DFT results

## triclinic GaAl11Cu2Ti2 in No. 1, far pair
r2SCAN meta-GGA results
shortest Ga···Ga pair distance d_min: 4.768 angstrom